Calculated properties

Crystal  Symmetry  Method  Mean atomic volume [A^3/atom]
NaNi2AlO6  P1, No. 1  r2SCAN+U+rVV10  11.0
Ni2Te  P4/nmm, No. 129  r2SCAN  14.7
Rb2Hf6Ti9C12O6  P-31m, No. 162  r2SCAN  12.4
CsRb3InHf2ZrSbO12  P3m1, No. 156  r2SCAN  14.5
Cu2MgGeO4  Pc, No. 7  r2SCAN  11.8
BaSrLa6Sc4Mg4Ge8H6  P4mm, No. 99  r2SCAN  21.1
MgCdZn2Se4  R3m, No. 160  r2SCAN+rVV10  24.8
Zr11N12  P-3m1  PBEsol  11.9
NbRu2  Immm, No. 71  r2SCAN  15.1
Li2MgC3  P-4n2, No. 118  r2SCAN  10.8
BaNd2In2O7  P42/mnm, No. 136  HSE06  14.9
Cd14SnTe16  I-42m, No. 121  r2SCAN+rVV10  35.2